| Compound | Space group | Functional | Volume dependence of the magnetic moment, ∂ln m/∂ln V | Bulk modulus [GPa] |
|---|---|---|---|---|
| Al3Rh2Co | P4/mmm, No. 123 | r2SCAN meta-GGA | 2.54 | 203 |
| Ni3CrP4 | Pm, No. 6 | r2SCAN meta-GGA | 6.40 | 133 |